| Crystal | Symmetry | System | Method | Remark | Result |
|---|---|---|---|---|---|
| elementary step CH3NC(CH3)(O)NCH3* → Me-amd* + O* on Ir(111) (Me-amd = N,N'-dimethylacetamidinate) | - | Me-amd: N,N'-dimethylacetamidinate | harmonic transition-state theory on optB88-vdW//rev-vdW-DF2 | the same calculation in rev-vdW-DF2 missed its lab check on barriers | log10 of the forward rate constant in s⁻¹ (200 °C) 8.9; log10 of the forward rate constant in s⁻¹ (300 °C) 9.5; log10 of the forward rate constant in s⁻¹ (400 °C) 10.0; log10 of the backward rate constant in s⁻¹ (300 °C, per site at unit coverages) 1.1 |
| low-density amorphous structure of InGaZnO4 at 5.53 grams per cubic centimetre | - | O atom (bonded to 2 Ga and 1 Zn; to 1 In, 2 Ga and 1 Zn without the defect; 2.96 Å from the defect) at interstitial H (charge -1; as a hydroxyl; nearest metals Zn at 2.4 Å, Zn at 2.5 Å, Zn at 2.6 Å, In at 3.3 Å and Ga at 3.4 Å) | DFT-r2SCAN | not checked against measurements; a learned potential made the glass; it may ionize in a larger cell; metals trap two of the electrons, and in HSE06 such forms are almost never as stable as charge +1; includes a lasting rearrangement of the glass; without the cell's charged background, about 0.2 eV higher per unit of positive charge; with the core hole its sign may differ | initial-state O 1s binding-energy shift (relative to its element's mean in the defect-free film) -0.25 eV; initial-state O 1s binding-energy shift (relative to the same atom without the defect) -1.00 eV |
| ZrHfO4 | Pc, no. 7 | (Sc(Hf) + H(i)) complex, polar orthorhombic phase, Hf and Zr in alternate (001) planes, charge 0, C1 symmetry, local vibrational mode: the 2nd highest of 3, a bend or wag of H across its bond to O | PBEsol at r2SCAN's lattice | - | harmonic wavenumber 859 cm-1 |
| shorted metal-ferroelectric-metal structure of Pca2_1 Hf0.5Zr0.5O2(111) with Ru(0001) as top and bottom electrodes | - | 6 cation planes thick, ordered alloy, hcp Ru strained to fit the film, abrupt single-domain model, polarization counted from cubic fluorite, with 1/2 O removed and 1/2 F added for each outermost cation at its top interface | PBEsol on r2SCAN+rVV10 geometries | not checked against measurements | difference between the polarities in the two interfaces' mean electron barrier (polarized up minus down) 0.01 eV; energy difference between the polarities (polarized up minus down) -0.12 J/m² |
| rutile TiO2 with 4 Ti replaced by Zr in a supercell of 8 formula units | - | one quasi-random cell, stress-free, space group P1, the ideal rutile cell's axes a ≤ b, single domain at 0 K and fixed strain | DFT-PBEsol | the same calculation in r2SCAN+rVV10 missed its lab check; the cell is polar, so this may be a frozen ferroelectric's response; undoped rutile TiO2 comes out much too soft | permittivity between fields of ±1 MV/cm (along c) 155; polarization induced by 1 MV/cm (along c, in the stiffer sense) 10.31 μC/cm²; energy density stored at 1 MV/cm (along c, in the stiffer sense) 4.71 J/cm³; polarization induced by 1 MV/cm (along c, in the softer sense) 16.96 μC/cm²; energy density stored at 1 MV/cm (along c, in the softer sense) 8.63 J/cm³ |
| SiO2 (nitrided) on SiC (4H polytype, polar planes) | - | C atom (bonded to 1 C at 1.69 Å and 3 Si at 1.91 to 1.96 Å; bonded to the added C; 6.3 Å into the 4H-SiC from the interface at the Si face (0001) of 4H-SiC) at C on Si's site (charge 0; 5.8 Å into the 4H-SiC from the interface at the Si face (0001) of 4H-SiC) in a stack | r2SCAN ΔSCF on HSE06 geometries | atoms' shifts narrowly missed their lab check; one small model of the interface | core-level C 1s binding-energy shift (relative to the mean line inside the 4H-SiC without the defect) 0.63 eV |
| C54 TiSi2(001) / about 5 Å of melt-quenched TiN / C54 TiSi2(001) junction | - | the lowest in energy of 3 small samples, listed from the bottom up, close-packed rows parallel, with a the shortest axis and c the longest | DFT-r2SCAN | a learned potential made the glass; the film has reacted with the leads | net Bader charge per area of the lower TiSi2 1.9 e/nm²; net Bader charge per area of the TiN -2.8 e/nm²; net Bader charge per area of the upper TiSi2 0.9 e/nm² |
| amorphous SiO2 with 4.1 OH per 100 Å² of surface | - | reaction O-H* + HfCp2Cl2 → O-Hf(C5H5)Cl2* + CpH (HfCp2Cl2 = dichlorobis(cyclopentadienyl)hafnium) at a full inhibitor layer of bis(dimethylamino)dimethylsilane (bound by SiMe2(NMe2)2 + H* → SiC4H12N* + C2H7N; 2.1 per nm²), lateral cell area 1.45 nm², under 10 Pa of gas | transition-state theory on optB88-vdW//r2SCAN+rVV10 | not checked against measurements; one patch of a glass that a learned potential made; the slab has a lower form; with estimated vibrations | log10 of the rate constant of the reaction from the adsorbed state in s⁻¹ (250 °C) -11.6 |
| Co | P6_3/mmc, no. 194 | [10-10] compression with full transverse and shear relaxation | DFT-PBEsol | - | distance between the Co-Co neighbours that the load stretches most (at 8.4% compressive strain) 2.625 Å; distance between the Co-Co neighbours that the load stretches most (at 9% compressive strain) 2.658 Å; distance between the Co-Co neighbours that the load stretches most (at 9.2% compressive strain) 2.672 Å; distance between the Co-Co neighbours that the load stretches most (at 9.5% compressive strain) 2.689 Å; distance between the Co-Co neighbours that the load stretches most (at 10% compressive strain) 2.779 Å |
| one added water molecule (whole or as two hydroxyls) in amorphous In-Ga oxide (In:Ga = 1:1) | - | mean over sites beside voids | DFT-r2SCAN | a learned potential made the glass; not checked against measurements, and a related check on crystals missed | energy as two hydroxyls less that as the whole molecule -0.37 eV |
| CoNbSi | Pnma, no. 62 | r²SCAN geometry, b < a < c setting | r2SCAN + Boltzmann transport with a constant mean free path | this method missed its lab check; the mean Hall coefficient's sign depends on the scattering that is assumed; the bands' parts of the mean Hall coefficient nearly cancel, so unequal scattering could change even its sign | ordinary weak-field Hall coefficient at 295 K (negative if electron-like) (field along a) -7.49 ×10⁻¹⁰ m³/C; ordinary weak-field Hall coefficient at 295 K (negative if electron-like) (field along b) 9.22 ×10⁻¹⁰ m³/C; ordinary weak-field Hall coefficient at 295 K (negative if electron-like) (field along c) 11.2 ×10⁻¹⁰ m³/C; ordinary weak-field Hall coefficient at 295 K (negative if electron-like) (averaged over directions) 4.30 ×10⁻¹⁰ m³/C |
| amorphous InGaZnO_x (In/Ga/Zn molar ratio 2/3/1) | - | nearest metal to an H on metal at interstitial H (charge -1) | HSE06 ΔSCF on r2SCAN geometries | not checked against measurements; a learned potential made the glass; most sites include a lasting rearrangement of the glass; most sites probably have a lower form | scatter (1σ) of the core-level Ga 2p binding-energy shift (over 4 sites where that is Ga) 0.14 eV |
| amorphous InGaZnO_x (In/Ga/Zn molar ratio 5/1/6) | - | O atom (bonded to 3 In at 2.08 to 2.14 Å), quenched structure 3, no defects | r2SCAN with semicore states | such values missed their lab check; a learned potential made the glass | quadrupole coupling C_Q of ¹⁷O 3.55 MHz |
| SiO2 on Si0.75Ge0.25(001) biaxially strained to the Si lattice constant | - | O atom (bonded to 2 Si at 1.61 Å with an angle of 149°; 3.2 Å from the defect's centre; 0.8 Å into the amorphous SiO2 from the interface) at a Si dangling bond (backed by two Si and one Ge, a model of the Pb1 centre) (charge 0; spin moment 1 μB; 1.0 Å into the Si0.75Ge0.25 from the interface) in a stack | HSE06 ΔSCF | atoms' shifts narrowly missed their lab check; one small model of the interface; the alloy is an ordered stand-in; the mean of any spin-split line | core-level O 1s binding-energy shift (relative to the same atom without the defect) -0.04 eV |
| unsupported 5-cation-layer (111) slab cleaved from ferroelectric o-HfO2 (Pca21) | - | polar axis ∥ c, 1×2 cell (90 Å²), F⁻ added on the (+) face and O→F substitution on the (−) face, 3 each per cell | r2SCAN+rVV10 | not checked against measurements | mean bond length of O bound to 4 cations (at the polarization's positive face) 2.17 Å; mean Bader charge of O bound to 4 cations (at the polarization's positive face) -1.33 e |
| InP(110) + 10.9 Cl/nm² (adsorbed on the bare surface) | - | 1.47 nm² surface cell | r2SCAN+rVV10 | a rebuilt layer, which a real surface needn't reach | mean Bader charge before the modification (lifted surface P bonded to 2 Cl of the added atoms) -0.82 e; mean Bader charge after the modification (lifted surface P bonded to 2 Cl of the added atoms) 1.03 e |
| monoclinic ZrO2 | P2_1/c, no. 14 | (Cl(O) + O(i)) complex, charge state -1, at the O site coordinated by 3 Zr at 2.05–2.16 Å | DFT-r2SCAN | such values missed their lab check | initial-state O 1s binding-energy shift from the perfect crystal (one atom 5.8 Å from the defect's centre) -0.41 eV |
| reaction chain-C6* → CCCCC* + C* on Al/Co-terminated CoAl(110) | - | chain-C6: a chain of bare carbon atoms | rev-vdW-DF2 | - | C-C distance in the transition state (breaking bond) 2.06 Å; magnitude of the transition state's imaginary frequency (rigid slab) 269 cm-1; net Bader charge on the adsorbate in the transition state -3.40 e; zero-point correction to the forward barrier -0.04 eV |
| surface reaction SiN(ads) → N(ads) + Si(ads) on Al/Ir-terminated IrAl(110) | - | - | harmonic transition-state theory on optB88-vdW//rev-vdW-DF2 | the same calculation in rev-vdW-DF2 missed its lab check on barriers | log10 of the forward rate constant in s⁻¹ (200 °C) 5.6; log10 of the forward rate constant in s⁻¹ (300 °C) 6.9; log10 of the forward rate constant in s⁻¹ (400 °C) 7.8; log10 of the backward rate constant in s⁻¹ (300 °C, per site at unit coverages) 8.7 |
| amorphous Si3N4 with 4.3 NH2 and 4.3 NH per nm² | - | reaction N-H* + Hf(NMe2)4 → N-Hf(NMe2)3* + HNMe2 (first ligand exchange), 1.16 nm² cell | RPBE//r2SCAN+rVV10 | r2SCAN+rVV10 missed its lab check on barriers; its edge-sharing tetrahedra may be unusually reactive; one patch of a glass that a learned potential made | transition-state energy (relative to the separated reactants) 1.43 eV; reverse barrier (from the adsorbed products) 0.41 eV; overall barrier (largest rise from any state to a later one, desorption included) 1.43 eV |
| excess Ru atom dissolved in OSG (SiCOH) with 1 methyl : 3 Si | - | charge state +1, EF at midgap, averaged over the lowest-energy site of each cell | DD-PBE0 on r2SCAN geometries | not checked against measurements; the glass is a bond-switching model | solution energy (against a free Ru atom) -1.63 eV |
| atomic N adsorbed on Si(100)-(2×1), with one H on each dimer atom | - | coverage 0.85 per nm² | r2SCAN+rVV10 | the gap nearly closes, so it's sensitive to the cell and method; a bond of the surface opens | net Bader charge on the adsorbate -1.98 e; vacuum level shift on adsorption 0.31 eV; magnitude of the adsorbate's Hirshfeld spin moment 0.38 μB |
| perovskite LaAlO3 | - | (111) film at -2% biaxial strain, space group C2/m, pseudocubic axes a ≤ b ≤ c | r2SCAN+rVV10 | not checked against measurements; its symmetry isn't settled | lattice constant a 3.738 Å; lattice constant b 3.746 Å; lattice constant c 3.747 Å; volume per formula unit 52.42 Å³; mean bond angle at the anions that join octahedra 172.0 degrees; largest deviation of a cell angle from 90° 1.2 degrees |
| Si0.5Ge0.5(100)-(2×1), with one H on each dimer atom | - | etch step (*Ge)(*GeH)(*Si)SiH + H2O(g) → (*Ge)(*GeH)SiH(OH) + *SiH (H2O breaking the Si-Si back bond), at the Si that starts bonded to H at 1.49, Si at 2.36, Ge at 2.40 and Ge at 2.45 Å, whose 2.36 Å bond breaks, 1.22 nm² cell | rev-vdW-DF2//r2SCAN+rVV10 | r2SCAN+rVV10 missed its lab check on barriers; one random arrangement of the alloy | activation barrier (from the adsorbed state) 1.46 eV; transition-state energy (relative to the separated reactants) 1.24 eV; reverse barrier 1.37 eV; overall barrier (largest rise from any state to a later one) 1.46 eV |